We ran r2SCAN+rVV10 on a surface Ti atom (bonded to 5 N, and to 2 C of the adsorbate; 0.1 Å below the adsorbate-free surface's top heavy atom) beside intact adsorbed benzaldehyde on clean TiN(100) surface (surface concentration Γ = 0.86 nm⁻²) and found that its shortest Ti–N bond length is 2.08 angstrom, its largest bond length d(Ti–N) is 2.16 angstrom, its length of the shortest titanium–carbon bond to the adsorbate is 2.54 angstrom and its Ti-C bond length to adsorbate (max) is 2.60 angstrom.